Computed values

SrZnAsF in P4/nmm, #129, using the BaZnAsF cell parameters by LDA (remark: without LO-TO splitting) -> highest optical phonon frequency at Γ 261 1/cm
Ti2MoAl in P4/mmm, #123 by HSE06 (remark: without LO-TO splitting) -> highest optical phonon frequency at Γ 321 1/cm
CdZn3Hg2S5Se in Cm, #8, under biaxial strain of +1.2% in the (001) plane by PBEsol (remark: without LO-TO splitting) -> highest optical phonon frequency at Γ 312 1/cm
CaCo2Si2 in I4/mmm, +1.2% biaxial strain in the (001) plane by PBEsol (remark: without LO-TO splitting) -> highest optical phonon frequency at Γ 391 1/cm
Ta5V in P4/mmm, #123, +3% [110] uniaxial strain, lateral dimensions fixed by PET-OMat-S (machine-learned potential) (remark: without LO-TO splitting) -> highest optical phonon frequency at Γ 183 1/cm
Mn5Fe in Cmmm, #65 by r2SCAN (remark: doubtful; without LO-TO splitting) -> highest optical phonon frequency at Γ 308 1/cm
CdZn2As2 in R-3m, #166 by LDA (remark: without LO-TO splitting) -> highest optical phonon frequency at Γ 184 1/cm
ordered Mg0.5Hg0.5Se0.75Te0.25 in P3m1, #156 by r2SCAN (remark: without LO-TO splitting) -> highest optical phonon frequency at Γ 308 1/cm
Ba2AuP in Fm-3m, #225 by PBEsol (remark: without LO-TO splitting) -> highest optical phonon frequency at Γ 146 1/cm
InGa5P3Sb3 in P3m1, on the lattice of InAl5P3Sb3 by PBEsol (remark: without LO-TO splitting) -> highest optical phonon frequency at Γ 344 1/cm
RuB2 (ruthenium diboride) in Pmmn, #59 by MACE-MPA-0 (machine-learned potential) (remark: without LO-TO splitting) -> highest optical phonon frequency at Γ 688 1/cm
In2Ga3PAs4 in R3m by PET-MAD-S 1.6 (machine-learned potential) (remark: without LO-TO splitting) -> highest optical phonon frequency at Γ 350 1/cm